When TiH(N(CH3)2)2Cl adsorbed on Al-terminated Al3Ti(110) is calculated with rev-vdW-DF2, the shortest bond from adsorbate Ti to surface Ti is 2.75 Å, the nearest-neighbour Ti_ads–Al_surf distance is 2.85 Å, the nearest-neighbour N_ads–Al_surf distance is 2.00 Å, the nearest-neighbour Cl_ads–Al_surf distance is 2.44 Å, the nearest-neighbour H_ads–Al_surf distance is 1.74 Å and the longest Ti–N bond in the adsorbed species is 2.19 Å.